Formula, Symmetry, Functional, Computed band gap [eV]
BBiO₄, #82, HSE06@PBE, 2.5